DFT results

β-Ga<sub>2</sub>O<sub>3</sub>, Fe<sub>Ga</sub>-Ge<sub>Ga</sub> associate, charge 0, spin 2, on the Ga site with 4 O at a mean 1.84 Å and the Ga site with 6 O at a mean 2.00 Å, about C1 symmetry, nucleus: Ga with 4 O at 1.81 to 1.86 Å, 3.36 Å from the atom with the most spin
functional: HSE06
remark: the isotropic part lacks core polarization
smallest-magnitude principal value of the ⁶⁹Ga hyperfine tensor: 8.57 MHz
intermediate-magnitude principal value of the ⁶⁹Ga hyperfine tensor: 9.14 MHz
⁶⁹Ga A-tensor eigenvalue of largest magnitude: 10.8 MHz

GaN, Be<sub>Ga</sub>-Mn<sub>Ga</sub> associate, charge -1, spin 2, about Cs symmetry, nucleus: Ga with 4 N at 1.94 to 1.97 Å, 3.1 Å from the atom with the most spin, mean of 2 alike
functional: HSE06
remark: the isotropic part lacks core polarization
smallest-magnitude principal value of the ⁶⁹Ga hyperfine tensor: 20.4 MHz
intermediate-magnitude principal value of the ⁶⁹Ga hyperfine tensor: 20.6 MHz
⁶⁹Ga A-tensor eigenvalue of largest magnitude: 23.5 MHz